With r2SCAN with hybrid band edges, we obtain for the a-Zn₀.₆Ti₀.₄O₁.₄–GaN interface (remark: a learned potential made the glass; this method failed a lab check: barrier for electrons) a band offset CBM(Zn₀.₆Ti₀.₄O₁.₄) − CBM(GaN) of 0.697 eV.
With HSE06 + SOC, we obtain for the AlSb/InAlAs (In content 87.5%) heterojunction (substrate: InAs(001)) a band offset CBM(In₀.₈₇₅Al₀.₁₂₅As) − CBM(AlSb) of -1.202 eV, a band offset VBM(AlSb) − VBM(In₀.₈₇₅Al₀.₁₂₅As) of 0.270 eV, a calculated band gap E_g of AlSb of 1.419 eV and a calculated band gap E_g of In₀.₈₇₅Al₀.₁₂₅As of 0.487 eV.
With r2SCAN+rVV10, we obtain for ScAl₃(100) grown on LaBi(100) a work of separation W_sep of 1.34 J/m2, a shortest interatomic distance across the interface of 2.94 Å and a CPD of 0.69 eV.
With r2SCAN+rVV10 with HSE06 band edges, we obtain for an InAs(110)/Te₂O₅(001) junction a band offset VBM(InAs) − VBM(Te₂O₅) of 2.59 eV and a band offset CBM(InAs) − CBM(Te₂O₅) of -0.45 eV.
With r2SCAN+rVV10, we obtain for NiAl(110) on B-ended ZrB2(0001) (aluminium diboride structure) a work of separation W_sep of 4.17 J/m2, a W_ad (capped at 2γ_metal) of 4.00 J/m2, an equilibrium wetting angle θ_eq of 0 ° and an equilibrium interface separation d_eq of 1.81 Å.
With r²SCAN, we obtain for lanthanum impurity on the Ti site at the C49 TiSi₂(021)/Si(110) interface (1.19×10¹⁴ atoms/cm²) (remark: the contact is strongly strained; an idealized interface; this method failed its lab check) an energy change on moving the dopant from bulk C49-TiSi₂ to the interface of -3.31 eV.
With r2SCAN+rVV10 with HSE06 band edges, we obtain for a SnSb₂Te₄(0001)/K₂O(111) junction a band offset VBM(SnSb₂Te₄) − VBM(K₂O) of 0.45 eV and a band offset CBM(SnSb₂Te₄) − CBM(K₂O) of -2.55 eV.
Calculations on the PbZr₀.₅Ti₀.₅O₃/PbSn₀.₇₅Ti₀.₂₅O₃ heterojunction (substrate: PbSn₀.₇₅Ti₀.₂₅O₃(001)) with a dielectric-dependent hybrid + SOC yield a band offset VBM(PbZr₀.₅Ti₀.₅O₃) − VBM(PbSn₀.₇₅Ti₀.₂₅O₃) of 0.412 eV, a calculated band gap E_g of PbZr₀.₅Ti₀.₅O₃ of 3.158 eV and a calculated band gap E_g of PbSn₀.₇₅Ti₀.₂₅O₃ of 3.455 eV.